Within GFN1-xTB (tight binding), ordered Si$_{0.5}$Ge$_{0.5}$ (P6$_{3}$mc, hexagonal) is found to have an atomic volume of 23.1 Å3/atom.

Within DFT-PBEsol, Au$_{8}$FeMnSc$_{2}$ (I4/mmm, tetragonal) is found to have an electronic density of states near the Fermi level (within about 0.4 eV) of 0.533 states/eV per atom, a spin polarisation in the vicinity of the Fermi level of -30.87 % and a largest on-site spin moment of 3.951 μ_B.